## InGaZnO₄ (amorphous, surface OH: 6.9 nm⁻²), band of the bend of OH bonded to Ga and W (the higher in wavenumber of 2 such; one mode per cell) at the reacting site after the step O-H* + WF6 → O-WF5* + HF, supercell cross-section 1.2 nm²
r2SCAN+rVV10 results
remark: such values missed their lab check in r2SCAN+rVV10; one small patch, and a learned potential made the glass; the product may have lower forms
harm. freq.: 940 1/cm
harmonic frequency with H replaced by D: 745 1/cm

## uncovered InP(110) surface, reaction AlMe3 → AlMe2* + Me* (dissociative adsorption), periodic surface cell, 1.47 nm²
r2SCAN+rVV10 results
d_Al-P (new bond, final state): 2.32 Å
d_C-In (new bond, final state): 2.17 Å

## Al (#225), Br diffusing interstitially, P_HBr = P_H₂ = 1 bar, hypothetical dilute solution with compound formation suppressed
r2SCAN+rVV10 + harmonic transition-state theory on rescaled r2SCAN geometries and vibrations results
remark: not checked against measurements; the small cell strains the interstitial, raising its energy; the small cell strains the saddle, raising its energy; the barrier differs much at the rougher settings that chose the path
log₁₀ of the permeability Φ (atoms m⁻¹ s⁻¹) at 100 °C: -58.6
log₁₀ of the permeability Φ (atoms m⁻¹ s⁻¹) at 400 °C: -24.6
log₁₀ of the permeability Φ (atoms m⁻¹ s⁻¹) at 800 °C: -8.8

## a single Nb adatom at a B step (with a triangular microfacet) of Pd(111)
r2SCAN+rVV10 results
remark: this method missed its lab check on metal adatoms; the adatom is metastable, as it's lower once it enters or rearranges the surface; the slab's magnetism may be an artefact
energy change on adsorbing a free atom at the step's foot (negative if bound): -7.393 eV

## CHOH on MeCp-covered Ru(0001) (MeCp coverage 1.9 nm⁻²), cell cross-section 1.59 nm^2
rev-vdW-DF2 results
remark: an adsorbed state may be short-lived
shortest adsorbate-to-substrate C–Ru bond distance: 2.05 Å
shortest adsorbate-to-substrate O–Ru bond distance: 2.24 Å
C–H bond length in the adsorbate: 1.11 Å
C–O bond length in the adsorbate: 1.50 Å
O–H bond length in the adsorbate: 0.98 Å

## first intermediate in the aqueous oxidation of the Si-Si bond of SiHF2-SiH3 (a cluster model of silicon) by ClO⁻, 3 further explicit waters, etchant at 1 mol/L, multistep oxidation; at this point: adduct
ωB97M-V/SMD//B3LYP-D4 results
Si–Si(leaving group) Wiberg bond index: 0.92
IAO charge on the central Si atom: 1.31 e
IAO charge on the leaving Si: 0.30 e
Si-O Wiberg bond order (new bond): 0.43

## gas-phase dissociative electron attachment e⁻ + PdCp(OH) → Pd(OH) + Cp⁻
CCSD(T)//ωB97X-D3(BJ) results
remark: not checked against measurements; a ground state's spin is unsure
thermochemical threshold Eth(0 K): 0.62 eV

## non-crystalline In-Zn oxide of metal composition In:Zn = 1:5, Zn atom (neighbours O at 1.91, 1.96 and 2.13 Å; H at 1.79 Å; nearest metal Zn at 2.67 Å; 1.79 Å from the defect) at an O vacancy holding one H (charge -1; as H on metal; the missing O was bonded to 1 In and 3 Zn; nearest metals Zn at 1.8 Å, Zn at 2.0 Å, Zn at 2.2 Å, In at 2.7 Å and Zn at 3.0 Å)
HSE06 on r2SCAN geometries results
remark: such values missed their lab check; a learned potential made the glass; it may ionize in a larger cell; metals trap two of the electrons, and in HSE06 such forms are almost never as stable as charge +1; includes a lasting rearrangement of the glass
⁶⁷Zn NMR quadrupolar coupling parameter C_Q: -26.0 MHz
electric-field-gradient (EFG) asymmetry η: 0.35